DFT results

wurtzite indium antimonide in P6_3mc, at p = 0.5 GPa
functional: DFT (PBE)
B0: 39 GPa
experiment: InSb (zincblende, F-43m) at ambient pressure: bulk modulus 47.4 GPa

HZO in I4_1/a
functional: DFT (PBEsol)
relative energy vs. the Pc polymorph: 17.38 meV per atom